Computed values

crystal & space group & case & functional & remark & result \\
\hline
GaCl on hydroxylated α-Al$_2$O$_3$(0001) with 15.3 bridging OH per nm² & - & adsorbed as the whole molecule, 0.73 per square nanometre & HSE06-D3//r2SCAN+rVV10 & not checked against measurements; partly dissociated, with a bond stretched by over 18% & E$_{slab}$+ads − E$_{slab}$ − E$_{ads}$,free -1.28 eV \\
dissociative (e,2e) reaction of gas-phase PO$_2$Br leading to neutral POBr and the O⁺ ion & - & - & PBE0-D3(BJ)//ωB97X-D3(BJ) & not checked against measurements & 0 K thermochemical threshold energy 18.68 eV \\
InGaZnO$_4$ in a low-density amorphous state at 5.53 g/cm³ & - & Ga atom (bonded to 4 O; 2.79 Å from the defect) at an O vacancy holding one H (charge -1; as H on metal; the missing O was bonded to 1 In, 1 Ga and 1 Zn; nearest metals Ga at 1.8 Å, Zn at 1.9 Å, In at 2.6 Å, Ga at 2.8 Å and Ga at 3.4 Å) & HSE06 on r2SCAN geometries & such values missed their lab check; a learned potential made the glass; metals trap two of the electrons, and in HSE06 such forms are almost never as stable as charge +1 & ⁷¹Ga quadrupolar coupling constant C_Q -16.8 MHz \\
ordered Ge$_{0.25}$Si$_{0.75}$ & P-4m2, tetragonal & K at an interstitial site (K$_{\mathrm{i}}$), atomically ordered alloy & DD-RSH-CAM + a hydrogenic model with r2SCAN's band mass & a lower state may be missing; this method missed its lab check & transition level ε(0/+) measured from the VBM 0.87 eV; transition level ε(0/+) measured down from the CBM 0.03 eV \\